compound  case  method  remark  result
Ni/Si-terminated NiSi(010) surface with an adsorbed NO layer (lattice constants b < a < c)  1.16 nm² of surface per periodic cell  harmonic free energies on optB88-vdW//rev-vdW-DF2  not checked against measurements; rough, and ignores reactions; a lower bound, as no denser layer was counted  equilibrium coverage at 200 °C and 10 Pa NO 8.7 per nm²
cobalt (0001) substrate carrying an adsorbed layer of atomic oxygen  0.85 nm² of surface per periodic cell  harmonic free energies on optB88-vdW//rev-vdW-DF2  not checked against measurements; rough, and ignores reactions  equilibrium coverage at 200 °C and 10 Pa O2 16.5 per nm²; equilibrium coverage at 300 °C and 10 Pa O2 15.3 per nm²; equilibrium coverage at 400 °C and 10 Pa O2 14.1 per nm²
an adlayer of PF3 on Co/Si-terminated CoSi2(110)  1.21 nm² cell  harmonic free energies on rev-vdW-DF2  not checked against measurements; rough, and ignores reactions  equilibrium coverage at 200 °C and 10 Pa PF3 3.3 per nm²; equilibrium coverage at 300 °C and 10 Pa PF3 0.0 per nm²; equilibrium coverage at 400 °C and 10 Pa PF3 0.0 per nm²
copper (111) substrate carrying an adsorbed layer of atomic fluorine  0.9 nm² of surface per periodic cell  harmonic free energies on RPBE//rev-vdW-DF2  rough, and ignores reactions  equilibrium coverage at 200 °C and 10 Pa F2 13.3 per nm²; equilibrium coverage at 300 °C and 10 Pa F2 13.3 per nm²; equilibrium coverage at 400 °C and 10 Pa F2 13.3 per nm²
overlayer of NH3 on the Si-terminated hexagonal MoSi2(10-11) surface  1.07 nm² of surface per periodic cell  harmonic free energies on rev-vdW-DF2  not checked against measurements; rough, and ignores reactions  equilibrium coverage at 200 °C and 10 Pa NH3 0.0 per nm²; equilibrium coverage at 300 °C and 10 Pa NH3 0.0 per nm²; equilibrium coverage at 400 °C and 10 Pa NH3 0.0 per nm²
CO adlayer on the Si-terminated Mo5Si3(110) surface  1.01 nm² of surface per periodic cell  harmonic free energies on r2SCAN+rVV10//rev-vdW-DF2  not checked against measurements; rough, and ignores reactions  equilibrium coverage at 200 °C and 10 Pa CO 4.0 per nm²; equilibrium coverage at 300 °C and 10 Pa CO 4.0 per nm²; equilibrium coverage at 400 °C and 10 Pa CO 1.0 per nm²
iridium (111) substrate carrying an adsorbed layer of atomic nitrogen  1.03 nm² of surface per periodic cell  harmonic free energies on rev-vdW-DF2  rough, and ignores reactions  equilibrium coverage at 200 °C and 10 Pa N2 0.0 per nm²; equilibrium coverage at 300 °C and 10 Pa N2 0.0 per nm²; equilibrium coverage at 400 °C and 10 Pa N2 0.0 per nm²
an adlayer of PF3 on Rh(111)  1.01 nm² cell  harmonic free energies on rev-vdW-DF2  rough, and ignores reactions  equilibrium coverage at 200 °C and 10 Pa PF3 4.0 per nm²; equilibrium coverage at 300 °C and 10 Pa PF3 4.0 per nm²; equilibrium coverage at 400 °C and 10 Pa PF3 4.0 per nm²
atomic Cl adlayer on Si/Ti-terminated Ti5Si3(0001)  1.44 nm² of surface per periodic cell  harmonic free energies on r2SCAN+rVV10//rev-vdW-DF2  not checked against measurements; rough, and ignores reactions; a lower bound, as no denser layer was counted  equilibrium coverage at 200 °C and 10 Pa Cl2 11.1 per nm²; equilibrium coverage at 300 °C and 10 Pa Cl2 11.1 per nm²; equilibrium coverage at 400 °C and 10 Pa Cl2 8.3 per nm²
platinum (111) substrate carrying an adsorbed layer of atomic iodine  1.29 nm² of surface per periodic cell  harmonic free energies on r2SCAN+rVV10//rev-vdW-DF2  rough, and ignores reactions  equilibrium coverage at 300 °C and 10 Pa I2 6.2 per nm²; equilibrium coverage at 400 °C and 10 Pa I2 6.2 per nm²
Si-terminated HfSi(210) (lattice parameters b < c < a) covered with atomic chlorine  1.07 nm² of surface per periodic cell  harmonic free energies on r2SCAN+rVV10//rev-vdW-DF2  not checked against measurements; rough, and ignores reactions; a lower bound, as no denser layer was counted  equilibrium coverage at 300 °C and 10 Pa Cl2 9.4 per nm²; equilibrium coverage at 400 °C and 10 Pa Cl2 9.4 per nm²
layer of adsorbed CO on Si/Ti-terminated C54-phase TiSi2(131) (lattice parameters a < b < c)  1.11 nm² of surface per periodic cell  harmonic free energies on RPBE//rev-vdW-DF2  not checked against measurements; rough, and ignores reactions  equilibrium coverage at 200 °C and 10 Pa CO 0.9 per nm²; equilibrium coverage at 300 °C and 10 Pa CO 0.0 per nm²; equilibrium coverage at 400 °C and 10 Pa CO 0.0 per nm²